{"compound": "α-cristobalite SiO₂(101) with 4.9 Q³ silanols/nm²", "system": "N atom (in C6H17HfN2S; bonded to 2 C and Hf; one of 2 alike) of the adsorbed product of the step O-Hf(NEtMe)3* + H2S → O-Hf(NEtMe)2(SH)* + HNEtMe (earlier: Hf(NEtMe)4 binds at O-H and loses NEtMe as HNEtMe), adsorbed at an areal density of 0.61/nm²", "method": "PBEsol ΔSCF on r2SCAN+rVV10 geometries", "remark": "its lab check passed, but had no case like this; the product may have lower forms", "binding energy Eb of the nitrogen 1s level with respect to the vacuum level of the surface without adsorbates (calibrated to one measured line) [eV]": 402.96}
{"compound": "Ga-Zn-O in the amorphous phase (Ga:Zn at. ratio 2:1)", "system": "O atom (bonded to 2 Ga and 1 Zn at 1.81 to 2.01 Å), non-defective cell, melt-quench realization 4", "method": "r²SCAN", "remark": "such values missed their lab check; a learned potential made the glass", "¹⁷O QCC (C_Q) [MHz]": 5.21, "quadrupole asymmetry parameter η": 0.63}
{"compound": "amorphous phase of In-Ga-Zn-O with 2:3:1 cation stoichiometry", "system": "O atom (bonded to 1 In and 2 Ga; 2.46 Å from the defect) at an O vacancy with one H 4.2 Å away (charge -1; as H on metal; the missing O was bonded to 2 In and 2 Ga; the metals nearest to the vacant site are In at 1.6 Å, Zn at 1.8 Å, Ga at 1.9 Å, Ga at 3.1 Å and Ga at 3.6 Å)", "method": "r²SCAN", "remark": "such values missed their lab check; a learned potential made the glass; it may ionize in a larger cell; metals trap two of the electrons, and in HSE06 such forms are almost never as stable as charge +1", "¹⁷O QCC (C_Q) [MHz]": 5.48, "quadrupole asymmetry parameter η": 0.20}
{"compound": "interstitial O near the interface of HfO2 on Si(001)", "system": "0.7 Å into the Si from interface 1, the upper (001) face of Si against HfO2, bonded to 2 Hf + 1 Si at charge 0, bonded to 3 Hf at charge -2, Fermi level at the VBM of Si, against O2 molecules", "method": "HISS", "remark": "one site in one model; includes a wider rearrangement of the stack; its rebonding leaves an atom further out short of a bond; not converged with the cell's size; its depth differs with its charge; not checked against measurements", "E_f (q = -1) [eV]": -1.30}
{"compound": "wurtzite AlN", "system": "Mg-Li pair (Mg_Al–Li_Al), charge 0, spin 3/2, about Cs symmetry, nucleus: Al with 4 N at 1.87 to 1.89 Å, 5.0 Å from the atom with the most spin, mean of 2 alike", "method": "DD-PBE0 on HSE06 geometries", "quadrupole coupling constant CQ(²⁷Al) [MHz]": 3.65, "spin density integrated over the atom's Voronoi cell [electrons]": -0.002}
{"compound": "the reaction Si3H8* → SiH3SiHSiH3* + H* on Ni-terminated δ-Ni2Si(100) (axes b < a < c) precovered with 2.9 PF3 per nm²", "system": "1.05 nm² cell", "method": "harmonic transition-state theory on rev-vdW-DF2", "remark": "this method missed its lab check on clean surfaces' barriers; the layer rearranges into a higher form than its reference, and a lower one may exist; an adsorbate has partly split", "300 °C reverse rate constant per site at unit coverages, log10(k/s⁻¹)": 9.1}
{"compound": "fluorinated alpha-Al₂O₃(0001), 15.3 F/nm²", "system": "ligand transfer F* + AlH(CH3)2 → H* + AlF(CH3)2, which hands H to a top Al atom (originally bonded to 3 O and 3 F), cell area 1.37 nm²", "method": "transition-state theory on rev-vdW-DF2//r2SCAN+rVV10", "remark": "r2SCAN+rVV10 missed its lab check on barriers; a lower path may exist", "log10(rate/s⁻¹) per free site, from the gas at 1 Torr and 150 °C": -16.5, "log10(rate/s⁻¹) per free site, from the gas at 1 Torr and 250 °C": -13.2, "log10(rate/s⁻¹) per free site, from the gas at 1 Torr and 350 °C": -10.9, "log10 of the rate constant (s⁻¹) from the adsorbed state at 150 °C": -7.7, "log10 of the rate constant (s⁻¹) from the adsorbed state at 250 °C": -3.9, "log10 of the rate constant (s⁻¹) from the adsorbed state at 350 °C": -1.3}
{"compound": "an intermediate of the gas-phase ligand exchange WOF4 + AlI3 → WOF3I + AlFI2", "system": "singlet, with both the old and the new bonds, off the path", "method": "PBE0-D3(BJ)//ωB97X-D3(BJ)", "remark": "not checked against measurements", "H − H(separated reactants) at 298 K [kJ/mol]": -76.7}